[SCAN+rVV10] SrNiTeO6(11-20) surface in P312, no. 149, slab thickness = 7.5 Å (remark: doubtful: the cells may be in different spin or electronic states, so their differences needn't come from the stated change): ionization potential = 6.4 eV
[DFT-HSE06] MnSnSe4 in P2/m, no. 10, 2D sheet, layer number N = 1 (remark: doubtful): calculated band gap = 0.5 eV